formula  space group  system  method  result
praseodymium nickel silicide (Pr$_2$Ni$_3$Si$_5$)  Ibam  -  r²SCAN  volume 16 Å³/atom
C6N16  P63/m  (10-11) surface  r²SCAN  surface energy 0.1 J/m2
Ag$_2$CdSnSeS$_3$  Cm  -  r2SCAN+rVV10  electron mass in the lightest direction 0.11 mₑ; electron mass in the heaviest direction 0.14 mₑ; electrons' distance to the next band at their edge 2.26 eV; electrons' least distance to the next band, among the states near their edge 2.16 eV; distance from the electrons' edge to the other spin's 0.00 eV; hole mass in the lightest direction 0.35 mₑ
Cu2ZnSnTe2Se2  C2  -  r2SCAN+rVV10  formation energy -0.3 eV/atom